Calculated properties

TlAlSn2F8 (P-1) by r2SCAN meta-GGA → E(VB) − E(VB−1) 0.87 eV